Computed values

actinium beryllium aluminum oxide AcBeAlO4 [I-4, No. 82] / r2SCAN / hole effective mass in the ab plane 1.5 m0 / hole effective mass along [001] 3.6 m0
Np2SnCl8 [C2/m] / r2SCAN+rVV10 / m*_h,b 3.3 m0 / hole mass along an axis tilted 24° from [101] 32 m0
CaZrP2O8 [C2/m, No. 12] / r2SCAN / m*_h,b 1.7 m0 / hole effective mass at 18 degrees from the crystallographic c direction 12 m0
yttrium niobium iridium antimonide YNbIr2Sb2 [Pmn2_1, No. 31] / r2SCAN / hole effective mass along a 0.35 m0 / hole effective mass along [001] 0.78 m0
perovskite TiYO3 [Pnma, No. 62] / r2SCAN+U / hole effective mass along [001] 6.1 m0 / m*_h,b 7.2 m0 / hole effective mass along a 8.0 m0
C9H10N4O3 [P-1] / r2SCAN+rVV10 / hole effective mass along a 2.6 m0
cesium thallium indium bromide CsTlIn2Br8 [I-4, No. 82] / r2SCAN+rVV10 / hole effective mass in the ab plane 5.7 m0 / hole effective mass along [001] 15 m0
potassium cobalt oxide K2Co3O6 [C2, No. 5] / r2SCAN+U / hole effective mass along a 3.7 m0 / m*_h,b 7.2 m0 / effective mass of holes along c* 19 m0